Calculated properties

| Formula | Symmetry | System | Theory | Calculated Eg^dir [eV] |
|---|---|---|---|---|
| Bi2Sn2O7 | C2/m | at 12 GPa | DSH | 3.173 |